Simulation summary

We ran CCSD(T)//PBE0-D3(BJ) on the gas-phase reaction La(OtBu)3 → La(OH)(OtBu)2 + Me2C=CH2 (remark: not checked against measurements) and found that its reaction enthalpy at 298 K is 68.6 kJ mol⁻¹.
We ran HISS on Cl_O in a-InGaZnO4 (threefold O site in the pristine host, with Ga at 1.82 Å and In at 2.10 and 2.11 Å) (remark: a learned potential made the glass; not checked against measurements; one site in one model) and found that its (1+/1−) thermodynamic transition level below the conduction band edge is -0.55 eV.
We ran r²SCAN-D4//ωB97X-D3(BJ) on the gas-phase ion-pair formation e⁻ + CF2=CFCH=CH2 → C2F3⁻ + C2H3⁺ + e⁻ (parent molecule: 1,1,2-trifluoro-1,3-butadiene) (remark: not checked against measurements) and found that its thermodynamic energy threshold E_thr at 0 K is 11.71 eV.
We ran rev-vdW-DF2//r²SCAN+rVV10 on HfCl4 adsorbed on GaN(0001), with H on three in four of the top Ga atoms (coverage 0.95 per nm², intact) (remark: not checked against measurements; the slab has an unscreened polarization field; a bond of the surface opens) and found that its adsorption energy (negative if bound) is -1.80 eV.
We ran B2GP-PLYP-D3(BJ)//ωB97X-D3(BJ) on the dissociative (e,2e) reaction of gas-phase GeHBr2 leading to neutral GeHBr and the Br⁺ ion (remark: not checked against measurements) and found that its thermodynamic energy threshold E_thr at 0 K is 13.71 eV.
We ran r²SCAN+SOC + Boltzmann transport with a constant mean free path on hexagonal La2RhSi3 (P6/mmm) (geometry optimized at the r²SCAN level) (remark: the same calculation in r2SCAN missed its lab check) and found that its low-field ordinary Hall constant at 295 K for a field applied along the a direction (positive if hole-like) is -2.08 ×10⁻¹⁰ m³/C, its ordinary Hall resistivity per unit field ρH/B at 295 K for weak B along c (negative for electron-like conduction) is 23.2 ×10⁻¹⁰ m³/C and its direction-averaged ordinary low-field Hall coefficient RH at 295 K (negative for electrons) is 6.34 ×10⁻¹⁰ m³/C.
We ran r²SCAN+rVV10 on a ferroelectric Pca2_1 Hf0.5Zr0.5O2(001) film sandwiched between W(110) electrodes under short-circuit conditions (8 cation planes thick, ordered alloy, bcc W strained to fit the film, abrupt single-domain model, polarization counted from cubic fluorite, polarized from bottom to top, with one O moved from the film's outermost layer into the electrode at the bottom interface, one per 79 Å², neutral cell, planes counted from the interface that the polarization points away from) (remark: not checked against measurements; the moved atom left the layer that it was put in) and found that its out-of-plane polar cation–anion displacement in cation layer 2 is 0.29 angstrom, its out-of-plane polar cation–anion displacement in cation layer 3 is 0.30 angstrom, its out-of-plane polar cation–anion displacement in cation layer 4 is 0.31 angstrom, its out-of-plane polar cation–anion displacement in cation layer 5 is 0.31 angstrom, its out-of-plane polar cation–anion displacement in cation layer 6 is 0.31 angstrom and its out-of-plane polar cation–anion displacement in cation layer 7 is 0.32 angstrom.
We ran ωB97M-V//ωB97X-D3(BJ) on the gas-phase dissociative electron attachment e⁻ + BMeBr2 → BMeBr + Br⁻ (remark: not checked against measurements) and found that its thermodynamic energy threshold E_thr at 0 K is 1.16 eV.
When antiparallel-stacked bilayer PtS2 (AbC CbA) (bottom-up stacking notation, uppercase anions) is calculated with optB86b-vdW (remark: not checked against measurements; sensitive to the choice of valence shells), the E_tot − E_tot(AbC AcB stacking) is 107.31 meV per unit cell and the interlayer distance between facing atomic planes is 3.656 angstrom.
We ran LAK on r²SCAN geometries on F-43m InAs containing 2.8×10²⁰ cm⁻³ of C_As defects (1.56% of As sites) (periodic dopant array, charge state q = 0, cell fixed to the undoped r2SCAN+rVV10 lattice, no SOC) (remark: not checked against measurements) and found that its Fermi level position below the valence band maximum is 0.107 eV and its EC − EF is 0.647 eV.
We ran optB88-vdW//rev-vdW-DF2 on the reaction 13/3 Al(C2H5)3(g) + TiBr4(g) → Al3Ti(s) + 4/3 AlBr3(g) + 13 C2H4(g) + 13/2 H2(g) (remark: this method missed its lab check, putting depositions too far uphill) and found that its electronic energy of reaction is 11.11 eV, its Gibbs free energy of reaction at 200 °C and 1 bar partial pressure of each gas is -0.11 eV, its Gibbs free energy of reaction at 300 °C and 1 bar partial pressure of each gas is -2.07 eV and its Gibbs free energy of reaction at 400 °C and 1 bar partial pressure of each gas is -4.00 eV.
We ran r²SCAN on HSE06 geometries on the (N(O) + Zn(i)) complex in ZnO (charge +2, spin 1/2, about C1 symmetry, nucleus: Zn with 4 O at 1.92 to 2.26 Å, 1 N at 2.11 Å and 5 Zn at 2.48 to 2.65 Å, part of the defect, 2.11 Å from the atom with the most spin) (remark: the isotropic part lacks core polarization) and found that its isotropic part of the zinc-67 hyperfine coupling is -18.7 MHz and its ⁶⁷Zn anisotropic hyperfine constant b (A∥ = a + 2b) is -0.96 MHz.
We ran optB88-vdW//rev-vdW-DF2 on the dissociation of Al(Me-amd)I* into Al(Me-amd)* and I* on Al/Ni-terminated NiAl(110) (Me-amd: N,N'-dimethylacetamidinate) (remark: this method puts whole depositions too far uphill) and found that its reaction energy with each species adsorbed separately is 0.13 eV.
When the reaction Si-H* + MgCp2 → Si-Mg(C5H5)* + CpH (ligand exchange on a hydrogen-ended surface) on H/Si(111) at a coverage of one H on each first-layer Si (computational cell spanning 1.15 nm^2) is calculated with r²SCAN+rVV10, the outward dipole change Δμ per cell (TS − initial surface) is 0.41 e Å, the net charge on the reacting Si atom from Hirshfeld population analysis of the transition state is -0.03 e, the net charge on the reacting H atom from Hirshfeld population analysis of the transition state is -0.01 e, the net charge on the reacting Mg atom from Hirshfeld population analysis of the transition state is 0.47 e and the change in outward dipole moment per cell from the pre-reaction to the post-reaction surface (any gaseous product removed) is 0.21 e Å.
We ran ωB97M-V//ωB97X-D3(BJ) on the gas-phase dissociative ionization e⁻ + InEt(hmds) → In(hmds)⁺ + C2H5 + 2 e⁻ (hmds: bis(trimethylsilyl)amido) (remark: not checked against measurements) and found that its thermodynamic energy threshold E_thr at 0 K is 8.19 eV.
We ran ωB97M-V/C-PCM//B3LYP-D4 on Si–Si bond cleavage by aqueous HF2⁻ at the (111)-like Si(OH)-Si corner site of the H-terminated Si10 cage cluster (3 extra explicit H2O, [etchant] = 1 M, associative pathway) (remark: this method missed its lab check; the change with temperature is unreliable) and found that its log₁₀(k_TST/s⁻¹) per bond (80 °C, [etchant] = 1 M) is 0.1.
When the reaction MoO2Cl2 → MoO2Cl* + Cl* on clean ruthenium (0001) surface (1.01 nm² periodic slab model) is calculated with optB88-vdW//r²SCAN+rVV10 (remark: not checked against measurements), the ΔE_rxn (separated reactants → adsorbed products, surface annealed) is -3.57 eV.
When interstitial Ag in α-quartz SiO2 (P3221) (charge 0, spin 1/2, about C2 symmetry, nucleus: O with 2 Si at 1.61 Å, 3.38 Å from the atom with the most spin, mean of 2 alike) is calculated with DFT-HSE06 (remark: this charge is never the stable one), the a_iso(¹⁷O) is -8.99 MHz, the ¹⁷O axial hyperfine parameter b with A∥ = a + 2b is -0.86 MHz, the ¹⁷O quadrupole coupling constant is -5.42 MHz, the nuclear quadrupole coupling asymmetry η is 0.11, the site spin magnetisation (Voronoi-cell integration) is 0.013 electrons and the spin-up minus spin-down s occupation in the atom's PAW sphere is 0.001 electrons.
When tetrakis(dimethylamido)hafnium adsorbed on a full inhibitor layer of HCOOH (bound by HCOOH + NH2* → CHO2* + NH3; 4.3 per nm²) on amorphous Si3N4, surface groups: 4.3 NH2/nm² + 4.3 NH/nm² (1.16 nm² periodic slab model) is calculated with r²SCAN+rVV10 (remark: not checked against measurements; one patch of a glass that a learned potential made; the slab has a lower form), the energy of molecular adsorption, with negative values meaning bound is -1.03 eV.
We ran HSE06 on r²SCAN geometries on Si substituting for Al at a c-type threading screw dislocation (TSD) in hexagonal AlN (P6_3mc) (b = [0001], line direction [0001], lowest-energy core found, one defect every 10.0 Å along the line) (remark: the same calculation in r2SCAN missed its lab check in Si) and found that its defect–dislocation interaction energy, attraction counted as positive, Fermi energy 1.8 eV above the valence band edge is 0.72 eV and its defect–dislocation interaction energy, attraction counted as positive, Fermi energy 3.94 eV above the valence band edge is 2.09 eV.
We ran DFT-r2SCAN on interstitial hydrogen near the interface between Si3N4 and Si(001) (interface 1, 1.0 Å deep in Si, 1 bonded N neighbours when charged +1, 1 bonded Si when charged -1) (remark: one site in one model; the same calculation in HSE06 missed its lab check) and found that its trap energy ET − EV for the +1/-1 transition, referenced to the Si valence band is 0.51 eV.
When the O⁻ + IrOCl dissociation channel of isolated IrO2Cl⁻ is calculated with ωB97M-V//ωB97X-D3(BJ) (remark: not checked against measurements; unsure, as CCSD(T) disagrees), the reaction energy for dissociation at 0 K is 5.86 eV.
When an O atom (bonded to 4 In; 2.58 Å from the defect) at an O vacancy (charge +2; the missing O was bonded to 2 In and 1 Ga; nearest metals Ga at 2.0 Å, In at 2.0 Å, In at 2.9 Å, In at 3.4 Å and Ga at 3.5 Å) in amorphous In-Ga-Zn oxide (In:Ga:Zn = 1:2:1) is calculated with DFT-r2SCAN (remark: not checked against measurements; a learned potential made the glass; includes a lasting rearrangement of the glass; without the cell's charged background, about 0.2 eV higher per unit of positive charge; with the core hole its sign may differ), the initial-state contribution to the O 1s binding energy shift from the average over O atoms in the defect-free film is 0.34 eV and the initial-state ΔBE(O 1s) vs. the same atom without the defect is 0.44 eV.
When a suspended 1.97 nm diameter [110]-oriented nanowire of cubic NiSi2 (Fm-3m) (wire stoichiometry Ni30Si59, 89 atoms in the 1D unit cell, temperature 300 K, axial current flow) is calculated with DFT-r2SCAN (remark: not checked against measurements; the k-mesh may miscount a channel), the ballistic conductance G with a rigid -0.2 eV shift of the Fermi level is 17.9 G₀, the ballistic conductance G with a rigid -0.1 eV shift of the Fermi level is 20.1 G₀, the ballistic conductance G with a rigid +0.1 eV shift of the Fermi level is 19.4 G₀ and the ballistic conductance G with a rigid +0.2 eV shift of the Fermi level is 19.2 G₀.